Task: estimate the ωB97M-V//ωB97X-D3(BJ) result for gaseous TiCl4(PH3) (name: tetrachloro(phosphine)titanium).
Answer: ΔE for anion relaxation from the neutral equilibrium structure -0.51 eV

Q: What does PBEsol on r2SCAN+rVV10 geometries give for anatase TiO2 with 2 Al for Ti and 1 Mo for Ti in 8 formula units (lowest arrangement found, stress-free, space group Cm, the ideal anatase cell's axes a ≤ b) (remark: not checked against measurements)?
A: The site-averaged aa component of the Mo Born effective charge tensor is 6.58 e, the mean Mo BEC along b is 6.73 e, the average Born effective charge of Mo along the c axis is 7.20 e, the site-averaged aa component of the O Born effective charge tensor is -2.83 e, the mean O BEC along b is -2.83 e and the average Born effective charge of O along the c axis is -2.55 e.

Task: estimate the transition-state theory on rev-vdW-DF2//r2SCAN+rVV10 result for the reaction [C2H3O2]* + MoO2Cl2 → Cl* + [C2H3O2]MoO2Cl* at a full inhibitor layer of acetic acid (bound by AcOH + OH* → C2H3O2* + H2O; 3.9 per nm²), less one molecule per cell, on amorphous Ta2O5 with 4.7 OH per nm² (1.27 nm² cell, gas at 10 Pa) (remark: not checked against measurements; in the adsorbed product the ligand only bridges to the surface; one patch of a glass that a learned potential made; the product can fall back, so it assumes a further step that takes 1 s; the slab has a lower form; with estimated vibrations).
Answer: log10 of net reaction events per site per second at 250 °C, disregarding competing reactions -5.1, log10 of net reaction events per site per second at 400 °C, disregarding competing reactions -7.0 and log10 of net reaction events per site per second at 550 °C, disregarding competing reactions -8.2

Q: What does CCSD(T)//ωB97X-D3(BJ) give for e + Si(SiH3)Cl → SiH3 + SiCl+ + 2e (dissociative ionization, gas phase) (remark: not checked against measurements)?
A: The thermochemical reaction threshold ΔE(0 K) is 9.72 eV.